Compound, Symmetry, Method, E_form [eV/atom]
InO4Os, "P2_1/c, #14", MACE-MPA-0 (machine-learned potential), -1.4
CoFe8Pt2Rh, "C2/m, #12", r2SCAN, -0.2